formula & space group & case & theory & remark & ⟨v_F⟩ [10⁵ m/s] \\
\hline
germanium (Ge) & P6_3/mmc, hexagonal & - & r²SCAN & doubtful & 13.77 \\
HfTiN2 & P-6m2, hexagonal & -3% (11-20) biaxial strain & GGA-PBEsol & doubtful & 4.482 \\
MoZrN2 & P-6m2, hexagonal & fixed HfZrN2 cell & GGA-PBE & doubtful & 3.135 \\
PtTe2 & P-3m1 & - & r2SCAN+rVV10 & doubtful & 5.315 \\
Fe3Cu & Cmmm, orthorhombic & - & GGA-PBEsol & doubtful & 2.546 \\
CoCu & Pmmn & on the lattice of PtCu & GGA-PBE & doubtful & 2.746 \\
niobium carbide (NbC) & P6_3/mmc, hexagonal & fixed NbN cell & GGA-PBE & doubtful & 4.280 \\
TaNbAsP & Imm2, orthorhombic & at 7.5 GPa & GGA-PBE & doubtful & 3.293 \\
niobium phosphide (NbP) & P6_3/mmc, hexagonal & NiAs-type input structure & GGA-PBEsol & doubtful & 3.124 \\
Ni2CuSn & P-6m2, hexagonal & - & RPBE & doubtful & 4.185 \\
MgLiBi & F-43m, cubic & - & GGA-PBEsol & doubtful & 6.552 \\
NbMo2 & P-3m1, trigonal & +2.4% (0001) biaxial strain & rSCAN & doubtful & 7.493 \\